DFT results

According to r2SCAN, a Co$_{Mg}$ center in cubic Mg$_3$N$_2$ (substituted fraction x = 1/24) has a total magnetic moment per cell of 3 μB and a max. atomic spin moment m$_s$ of 2.356 μB.
According to N12, a neutral H$_{i}$ center in Tl$_2$PbZrS$_4$ (C2/c) (periodic cell with 32 atoms) (remark: doubtful) has a total magnetic moment per cell of 0.045 μB and a max. atomic spin moment m$_s$ of 0.011 μB.
According to r2SCAN+D3(BJ)-ATM, a Te$_{Ag}$ center in AgNCO (P2$_1$/m) (substituted fraction x = 1/8) has a total magnetic moment per cell of 1 μB and a max. atomic spin moment m$_s$ of 0.289 μB.
At the PBEsol level, a Sc$_{Ba}$ center (6-fold site) in Ba$_3$P$_2$O$_8$ (R$\bar{3}$m) (Sc doping level: 8.33%) shows a total magnetic moment per cell of 1 μB.
At the MVS level, P substituting for Se in MgSe (P42/mnm) (1 in 16) shows a total magnetic moment per cell of 0.995 μB and a max. atomic spin moment m$_s$ of 0.332 μB.
At the PBEsol level, an Y$_{Am}$ center in a sheet of AmOBr (Y doping level: 25%) shows a total magnetic moment per cell of 18 μB and a max. atomic spin moment m$_s$ of 5.293 μB.
According to r2SCAN, a neutral V$_{Ac}$ center in K$_2$AcLaS$_4$ (P2/m) (periodic cell with 32 atoms) has a total magnetic moment per cell of 3 μB and a max. atomic spin moment m$_s$ of 0.458 μB.
According to LDA, a neutral V$_{Al}$ center (site 3 of 4) in In$_4$Al$_4$PAs$_7$ (R3m) (periodic cell with 48 atoms) (remark: doubtful: the moment doesn't fit the electron count, so bands are partly filled on this k-mesh) has a total magnetic moment per cell of 0.505 μB and a max. atomic spin moment m$_s$ of 0.086 μB.
At the r2SCAN level, a N$_{S}$ center in Rb$_2$TaSCl$_5$ (I4mm) (substituted fraction x = 1/4) shows a total magnetic moment per cell of 1 μB and a max. atomic spin moment m$_s$ of 0.649 μB.
At the r2SCAN level, a Sn$_{Sb}$ center (site 1 of 5) in In$_2$Ga$_4$PSb$_5$ (P3m1) (substituted fraction x = 1/20) (remark: doubtful: the moment doesn't fit the electron count, so bands are partly filled on this k-mesh) shows a total magnetic moment per cell of 0.767 μB and a max. atomic spin moment m$_s$ of 0.099 μB.
At the r2SCAN level, a neutral Mn$_{Hf}$ center (14-fold site) in Hf$_3$ZrMn$_2$ (P4/mmm) (periodic cell with 24 atoms) (remark: doubtful) shows a total magnetic moment per cell of 22.54 μB.
At the r2SCAN+D3(BJ) level, a neutral Se$_{Ga}$ center (site 6 of 7) in Ga$_7$AlSe$_8$ (P3m1) (periodic cell with 48 atoms) shows a total magnetic moment per cell of 1 μB and a max. atomic spin moment m$_s$ of 0.317 μB.
At the r2SCAN level, a neutral V$_{H}$ center in Cs$_2$PdH$_2$ (Pnnm) (periodic cell with 30 atoms) shows a total magnetic moment per cell of 1 μB.
At the PBEsol level, a P$_{O}$ center (site 1 of 2) in Pb$_2$SeO$_4$F$_2$ (C2/c) (substituted fraction x = 1/16) shows a total magnetic moment per cell of 1 μB and a max. atomic spin moment m$_s$ of 0.419 μB.
According to r2SCAN, Zn substituting for Au in Sc3CoAu2 (P4/mmm) (12.5% Zn) (remark: doubtful) has a total magnetic moment per cell of 2.118 μB.
At the DD-RSH-CAM level, Au substituting for W in 2H-WTe2 (P63/mmc) (1 in 8) (remark: doubtful) shows a total magnetic moment per cell of 0.500 μB and a max. atomic spin moment m$_s$ of 0.545 μB.
At the HSE06 level, Re substituting for Ta in CsB2TaO6 (Pmn21) (1 in 4) shows a total magnetic moment per cell of 2 μB and a max. atomic spin moment m$_s$ of 1.046 μB.
According to r2SCAN, a Mg$_{Ga}$ center (next to 1 P and 3 Sb) in InGa$_3$P$_3$Sb (P3m1) (substituted fraction x = 1/12) (remark: doubtful: the moment doesn't fit the electron count, so bands are partly filled on this k-mesh) has a total magnetic moment per cell of 0.556 μB and a max. atomic spin moment m$_s$ of 0.078 μB.
According to r2SCAN, a Sn$_{Ni}$ center (site 1 of 2) in MgNi$_2$IrO$_6$ (R3) (substituted fraction x = 1/8) (remark: doubtful) has a total magnetic moment per cell of 4 μB and a max. atomic spin moment m$_s$ of 1.409 μB.
At the vdW-DF level, a Br$_{O}$ center (1-fold site) in α-V$_2$O$_5$ (Pmmn) (substituted fraction x = 1/20) shows a total magnetic moment per cell of 1 μB and a max. atomic spin moment m$_s$ of 0.249 μB.
According to r2SCAN+D4, Se substituting for Cl in ThNCl (P4/nmm) (1 in 16) has a total magnetic moment per cell of 1 μB and a max. atomic spin moment m$_s$ of 0.172 μB.
According to LDA, a neutral V$_{Br}$ center (14-fold site) in BaHBr$_2$ (P2/m) (periodic cell with 32 atoms) has a total magnetic moment per cell of 1 μB and a max. atomic spin moment m$_s$ of 0.023 μB.
At the SOGGA11 level, an In$_{V}$ center in zircon LuVO$_4$ (substituted fraction x = 1/6) (remark: doubtful: the moment doesn't fit the electron count, so bands are partly filled on this k-mesh) shows a total magnetic moment per cell of 0.667 μB and a max. atomic spin moment m$_s$ of 0.094 μB.
According to r2SCAN, a neutral V$_{K}$ center in K$_2$PdF$_4$ (P4/mmm) (periodic cell with 28 atoms) has a total magnetic moment per cell of 1 μB and a max. atomic spin moment m$_s$ of 0.201 μB.
According to PBEsol, a neutral V$_{Se}$ center in YSeF (P4/nmm) (periodic cell with 24 atoms) (remark: doubtful) has a total magnetic moment per cell of 0.222 μB and a max. atomic spin moment m$_s$ of 0.011 μB.
According to PBEsol, a Co$_{Ga}$ center in InGaO$_3$ II (substituted fraction x = 1/8) has a total magnetic moment per cell of 4 μB and a max. atomic spin moment m$_s$ of 2.810 μB.
At the HSE12s level, a neutral Cu$_{i}$ center in SrPtH$_4$ (Immm) (periodic cell with 36 atoms) (remark: doubtful) shows a total magnetic moment per cell of 0.000 μB and a max. atomic spin moment m$_s$ of 0.000 μB.
According to PBEsol, a neutral Cr vacancy in CrIr3 (P63/mmc) (24-atom cell) (remark: doubtful) has a total magnetic moment per cell of 0.000 μB.
At the r2SCAN level, an Al$_{Ni}$ center (4-fold site) in Ni$_2$Mo$_3$O$_8$ (P6$_3$mc) (substituted fraction x = 1/4) (remark: doubtful: the moment doesn't fit the electron count, so bands are partly filled on this k-mesh) shows a total magnetic moment per cell of 6.579 μB and a max. atomic spin moment m$_s$ of 1.667 μB.
According to r2SCAN, Ir substituting for Pt in Fe2Pt (Fd-3m) (1 in 8) (remark: doubtful) has a total magnetic moment per cell of 48.34 μB.
According to optB86b-vdW, Pb substituting for Al (site 3 of 7) in Al7As2Sb5 (R3m) (1 in 21) (remark: doubtful) has a total magnetic moment per cell of 0.256 μB and a max. atomic spin moment m$_s$ of 0.028 μB.
At the PBEsol+SOC level, Mn substituting for Zn in LiNbO3-type ZnTiO3 (R3c) (25% Mn) shows a total magnetic moment per cell of 5 μB, a max. atomic spin moment m$_s$ of 4.296 μB and a max. abs. orbital moment on a single atom of 0.002 μB.